* KErTe₂(0001) contacted by Na(110), fit 2: r2SCAN+rVV10 with HSE06 band edges (remark: this method failed a lab check: a barrier's change between two metals on one substrate; 4f levels left out) n-type Schottky barrier height 1.10 eV, p-type Schottky barrier height 0.548 eV